compound	symmetry	system	theory	remark	result	experiment
Lu3InN	Pm-3m, #221	constrained to the Sc3InN lattice	GGA-PBEsol	-	λ 0.199; electronic mean free path at T = 300 K 12.64 nm	-
CoB	Cmcm, #63	-	r2SCAN meta-GGA	-	λ 0.183; electronic mean free path at T = 300 K 10.91 nm	-
Ge3C	R3m, #160	-1.5% uniaxial deformation along [11-20]	GGA-PBEsol	-	λ 0.363; electronic mean free path at T = 300 K 7.065 nm	-
TiMoCu	P4/nmm, #129	(100) in-plane biaxial strain of -1.5%	r2SCAN meta-GGA	-	λ 0.253; electronic mean free path at T = 300 K 10.39 nm	-
NiSi2P3	Imm2, #44	-	GGA-PBEsol	-	λ 0.216; electronic mean free path at T = 300 K 12.53 nm	-
TaMo3	P2/m	-	r2SCAN meta-GGA	-	λ 0.218; electronic mean free path at T = 300 K 21.95 nm	-
TaMoPtNi	Pmmm	-	r2SCAN meta-GGA	-	λ 0.368; electronic mean free path at T = 300 K 7.244 nm	-
ZrCuPdAl	F-43m, #216	constrained to the ZrIrPdAl lattice	r2SCAN meta-GGA	-	λ 0.590; electronic mean free path at T = 300 K 4.125 nm	-
TaMoW2	Fm-3m, #225	constrained to the TaNbW2 lattice	GGA-PBEsol	-	λ 0.274; electronic mean free path at T = 300 K 17.83 nm	-
C15 HfNi2	Fd-3m	-	GGA-PBEsol	doubtful	λ 0.705	-
ZrZnGa	C2/m, #12	constrained to the ZrAuGa lattice	GGA-PBEsol	-	λ 0.328; electronic mean free path at T = 300 K 6.103 nm	-
fcc Ir	Fm-3m, #225	+1.6% uniaxial deformation along [110]	r2SCAN meta-GGA	-	λ 0.443; electronic mean free path at T = 300 K 8.163 nm	unstrained Ir (Fm-3m): electron–phonon coupling constant 0.34 (by McMillan's formula, from Tc and Debye temperature with mu* = 0.13)
ZrWNb2	Fm-3m, #225	constrained to the ZrWMo2 lattice	GGA-PBEsol	-	λ 1.100; electronic mean free path at T = 300 K 3.010 nm	-
LaAg3Si2	Cmmm, #65	-	r2SCAN meta-GGA	-	λ 0.934; electronic mean free path at T = 300 K 5.073 nm	-
C15 CaAl2	-	-	r2SCAN meta-GGA	-	λ 0.338; electronic mean free path at T = 300 K 12.00 nm	-
VH	Cccm, #66	constrained to the TaH lattice	GGA-PBEsol	-	λ 0.556; electronic mean free path at T = 300 K 3.178 nm	-
TiW2NbC2	Pm, #6	constrained to the TiTa2NbC2 lattice	r2SCAN meta-GGA	-	λ 0.350; electronic mean free path at T = 300 K 6.940 nm	-
TiGeSi	Cmmm, #65	constrained to the WGeSi lattice	GGA-PBEsol	-	λ 0.681; electronic mean free path at T = 300 K 3.510 nm	-
AuCd-type MoIr	-	-	GGA-PBEsol	-	λ 0.466; electronic mean free path at T = 300 K 7.805 nm	-
NbSiAs	P4/nmm, #129	(110) in-plane biaxial strain of -3%	GGA-PBEsol	-	λ 0.172; electronic mean free path at T = 300 K 14.37 nm	-
MgSc2Ir	Fm-3m, #225	-	GGA-PBEsol	-	λ 0.463; electronic mean free path at T = 300 K 3.297 nm	-
LaCuGa	Imm2, #44	-	r2SCAN meta-GGA	-	λ 0.355; electronic mean free path at T = 300 K 5.371 nm	-
La2Al3Ga	Pmm2, #25	constrained to the La2Al3Si lattice	GGA-PBEsol	-	λ 0.474; electronic mean free path at T = 300 K 4.482 nm	-
ZrHfN2	Pmma, #51	-	r2SCAN meta-GGA	-	λ 0.428; electronic mean free path at T = 300 K 8.109 nm	-
VSi	P2_13, #198	constrained to the WSi lattice	r2SCAN meta-GGA	-	λ 0.406; electronic mean free path at T = 300 K 4.201 nm	-
SrSi	Pnma, #62	-	GGA-PBEsol	-	λ 0.161; electronic mean free path at T = 300 K 11.80 nm	-
Zr4CN2O	P2/m, #10	-	r2SCAN meta-GGA	-	λ 0.560; electronic mean free path at T = 300 K 5.935 nm	-
Hf2RuRh	Fm-3m, #225	constrained to the Ti2RuRh lattice	GGA-PBEsol	-	λ 0.442; electronic mean free path at T = 300 K 6.762 nm	-
In3NAsSb	P3m1, #156	+1% [1-100] uniaxial strain, lateral dimensions fixed	GGA-PBEsol	doubtful	λ 0.397; electronic mean free path at T = 300 K 5.914 nm	-
LiAu2Si	Fm-3m, #225	-	r2SCAN meta-GGA	doubtful: two programs disagree under PBEsol	λ 1.541	-
α-Ta	-	[110]–[001] shear strain: +6.75%	r2SCAN meta-GGA	-	λ 1.219; electronic mean free path at T = 300 K 2.880 nm	unstrained Ta (Im-3m): electron–phonon coupling constant 0.65 (empirical value)
YMgAl4	F-43m, #216	-	GGA-PBEsol	doubtful: two programs disagree under PBEsol	λ 1.016	-